Calculated properties

ordered Sn₀.₅Ge₀.₅Si₂N₄ (space group Pm, monoclinic)
functional: PBE
distance from silicon to the closest atom in its first coordination shell: 1.733 Å
d_max from Si to its first coordination shell: 1.816 Å

Mo3VS2Te6 (space group Pmm2), -1.5% biaxial strain in the (010) plane
functional: LDA
mean atomic volume: 22.4 Å3/atom

Fe-Ni compound Fe₂Ni (space group P3̄m1, trigonal), -3.6% biaxial strain in the (0001) plane, other dimensions held
functional: LDA
net magnetic moment μ: 1.94 μB per atom

B4N3Sb (space group Imm2)
functional: PBE+D3(BJ)
mean atomic volume: 13.4 Å3/atom

ordered Ga₀.₈₇₅Al₀.₁₂₅Sb₀.₃₇₅As₀.₆₂₅ (space group Cm, monoclinic)
functional: MACE-MPA-0 (machine-learned potential)
mean atomic volume: 25.9 Å3/atom

ordered Hf₀.₂₅Zr₀.₂₅Ti₀.₅Te₂ (space group P2/m, monoclinic)
functional: PW91
remark: doubtful
electronic density of states near the Fermi level (within about 0.4 eV): 0.389 states/eV per atom

calcium silver arsenide CaAgAs (space group P6₃/mmc, hexagonal), on the lattice of SrAgAs
functional: r2SCAN
theoretical energy band gap: 0.00 eV

BiSbSeTe₂, sheet, +1% biaxial strain in its plane
functional: rVV10
theoretical energy band gap: 0.63 eV

Mg-Tl-Al compound Mg₁₀TlAl (space group C2, monoclinic), on the lattice of Mg10TlIn
functional: revTPSS
theoretical energy band gap: 0.00 eV

cubic perovskite strontium stannate, at 10 GPa
functional: MS2
average electron effective mass: 0.24 mₑ

Sc-Al-Bi compound Sc₂AlBi₃ (space group P6̄m2, hexagonal), on the lattice of Sc2AlSb3
functional: r2SCAN
electronic density of states near the Fermi level (within about 0.2 eV): 0.258 states/eV per atom

ordered In₀.₄Ga₀.₄Al₀.₂N (space group C222₁, orthorhombic), +0.5% uniaxial strain along [010]
functional: CHGNet 0.3.0+D3(BJ) (machine-learned potential)
total energy per atom referenced to zero strain: 0.060 meV per atom
uniaxial stress (+ tensile, − compressive): 0.367 GPa

lanthanum bismuth aluminum oxide LaBiAl₂O₆ (space group P4₂/mcm, tetragonal), -3% biaxial strain in the (001) plane
functional: PBEsol
hole eff. mass (directional harmonic avg.): 0.535 mₑ
total energy per atom referenced to zero strain: 23.28 meV per atom
mean biaxial stress (tension positive): -11.88 GPa

CaGe2O5 (space group P-1), +1.5% uniaxial strain along [010]
functional: revPBE+D3(BJ)
average electron effective mass: 0.34 mₑ

ordered Mg₀.₅Zn₀.₅ZrO₃ (space group Cm, monoclinic)
functional: rSCAN
theoretical E_g (direct): 3.256 eV

ordered PbW₀.₅Mo₀.₅O₄ (space group I4̄, tetragonal)
functional: PBE
unit-cell edge length a: 5.527 Å
length of lattice vector c: 12.27 Å
density: 7.285 g cm⁻³
average nearest-neighbor distance: 1.941 Å
distance from tungsten to the closest atom in its first coordination shell: 1.808 Å
d_max from W to its first coordination shell: 1.808 Å
measured: PbW0.5Mo0.5O4 (alloy, tungstenian wulfenite (chillagite), I41/a): density 7.5 g/cm³ (single crystal, natural mineral, specific gravity, W:Mo about 1:1)